DFT results

| Compound | Case | Method | Remark | Core-level Ga 2p3/2 binding energy (from the vacuum level of the adsorbate-free surface, calibrated to one measured line) [eV] |
|---|---|---|---|---|
| clean GaN(10-10) surface | surface Ga atom (bonded to 3 N, and to O of the adsorbate; 0.1 Å below the adsorbate-free surface's top heavy atom) beside reacted AlMe2(OiPr) (split into C4H10AlO (on Ga and N) and CH3 (on Ga)), coverage 1.01 per nm² | HSE06 ΔSCF on r2SCAN+rVV10 geometries | its lab check passed, but had no case like this; its calibration, in a metal, may not carry over; other products may be lower | 1121.86 |
| OH-terminated β-Ga2O3(010) with 5.8 terminal and 5.8 bridging hydroxyls per nm² | surface Ga atom (bonded to 4 O, and to 2 O of the adsorbate; 1.9 Å below the adsorbate-free surface's top heavy atom) beside the adsorbed product of the step OH* + CF3COOH → O2CCF3* + H2O, coverage 0.73 per nm² | PBEsol ΔSCF on r2SCAN+rVV10 geometries | its lab check passed, but had no case like this; its calibration, in a metal, may not carry over; the product may have lower forms | 1122.46 |